Calculated properties

Formula, System, Functional, Remark, Result
amorphous In-Ga-Zn-O (In:Ga:Zn = 1:4:1), "O atom (bonded to 1 In and 2 Ga; 2.95 Å from the defect) at an O vacancy with one H 2.0 Å away (charge -1; as H on metal; the missing O was bonded to 1 In and 2 Ga; the metals nearest to the vacant site are Ga at 1.5 Å, In at 1.6 Å, Ga at 2.3 Å, Ga at 3.3 Å and Zn at 3.6 Å)", HSE06 on r2SCAN geometries, "such values missed their lab check; a learned potential made the glass; metals trap two of the electrons, and in HSE06 such forms are almost never as stable as charge +1", electric quadrupole coupling constant C_Q of the O-17 nucleus 6.34 MHz
amorphous Ga-Zn oxide (Ga:Zn = 2:1), "O atom (bonded to 2 Ga and 1 Zn; 3.08 Å from the defect) at an O vacancy (charge 0; the missing O was bonded to 3 Ga; nearest metals Ga at 1.5 Å, Ga at 1.9 Å, Ga at 2.2 Å, Ga at 3.1 Å and Zn at 3.4 Å)", DFT (r2SCAN), such values missed their lab check; a learned potential made the glass; includes a lasting rearrangement of the glass, electric quadrupole coupling constant C_Q of the O-17 nucleus 5.34 MHz; η (EFG) 0.68
amorphous In-Ga-Zn-O (In:Ga:Zn = 10:1:1), "O atom (bonded to 3 In; 3.04 Å from the defect) at interstitial H (charge -1; as H on metal; nearest metals In at 1.8 Å, Zn at 2.7 Å, In at 2.9 Å, In at 3.3 Å and Ga at 3.3 Å)", LAK on r2SCAN geometries, such values missed their lab check; a learned potential made the glass; the structure isn't a minimum in HSE06; usually not the lowest form at this charge, electric quadrupole coupling constant C_Q of the O-17 nucleus 4.47 MHz
amorphous In-Ga-Zn oxide (In:Ga:Zn = 2:3:1), "O atom (bonded to 3 In and 1 Ga; 2.35 Å from the defect) at interstitial H (charge -1; as a hydroxyl; nearest metals In at 2.6 Å, In at 2.7 Å, In at 2.7 Å, In at 2.8 Å and In at 2.9 Å)", DFT (r2SCAN), "such values missed their lab check; a learned potential made the glass; it may ionize in a larger cell; metals trap two of the electrons, and in HSE06 such forms are almost never as stable as charge +1; includes a lasting rearrangement of the glass", electric quadrupole coupling constant C_Q of the O-17 nucleus 2.89 MHz; η (EFG) 0.30
"indium zinc oxide (amorphous, 2 In per 1 Zn)", "O atom (bonded to 3 In and 1 Zn; to 4 In and 1 Zn without the defect; 3.09 Å from the defect) at interstitial H (charge -1; as H on metal; nearest metals In at 2.0 Å, In at 2.1 Å, In at 2.8 Å, In at 3.0 Å and Zn at 3.0 Å)", HSE06 on r2SCAN geometries, such values missed their lab check; a learned potential made the glass; usually not the lowest form at this charge; includes a lasting rearrangement of the glass, electric quadrupole coupling constant C_Q of the O-17 nucleus 1.26 MHz
Ga2O3 in the amorphous phase, "O atom (bonded to 3 Ga; 2.36 Å from the defect) at an O vacancy (charge +2; the missing O was bonded to 3 Ga; nearest metals Ga at 2.1 Å, Ga at 2.2 Å, Ga at 3.0 Å, Ga at 3.1 Å and Ga at 3.3 Å)", DFT (r2SCAN), such values missed their lab check; a learned potential made the glass, electric quadrupole coupling constant C_Q of the O-17 nucleus 5.76 MHz; η (EFG) 0.15
amorphous In-Ga-Zn-O (In:Ga:Zn = 2:1:3), "O atom (bonded to 2 In and 2 Zn; to 2 In and 1 Zn without the defect; 3.89 Å from the defect) at interstitial H (charge -1; as a hydroxyl; nearest metals Zn at 2.5 Å, In at 2.5 Å, Zn at 2.5 Å, Zn at 2.6 Å and In at 2.7 Å)", LAK on r2SCAN geometries, "such values missed their lab check; a learned potential made the glass; it may ionize in a larger cell; metals trap two of the electrons, and in HSE06 such forms are almost never as stable as charge +1", electric quadrupole coupling constant C_Q of the O-17 nucleus 2.93 MHz
"indium gallium oxide (amorphous, 3 In per 1 Ga)", "O atom (bonded to 3 In and 1 Ga at 1.98 to 2.48 Å), defect-free, quenched sample 7", HSE06 on r2SCAN geometries, such values missed their lab check; a learned potential made the glass, electric quadrupole coupling constant C_Q of the O-17 nucleus -4.41 MHz